First-principles data

Formula	Symmetry	Case	Functional	Remark	Result	experiment
SnSiO4	Imm2	-	PBEsol	-	ρ<sub>calc</sub> 2.776 g cm⁻³; mean nearest-neighbour distance 1.696 Å; a 5.725 Å; unit-cell edge length b 9.063 Å; Sn-site bond length averaged over the 4 nearest neighbours 1.928 Å	-
Zr<sub>3</sub>HfS<sub>8</sub>	Pmmm	-	PBE	-	formation energy from the elements -1.3 eV atom⁻¹	-
SiO2	I41/amd	-	PBE0	-	calculated bandgap energy 8.9 eV	SiO2 (phase not stated): band gap = 9.0 eV (indirect)
Be<sub>4</sub>I<sub>5</sub>Br<sub>3</sub>	P1	0.5 GPa	PBE+D3(BJ)	doubtful	orientationally averaged effective hole mass (harmonic average) 2.311 m0	-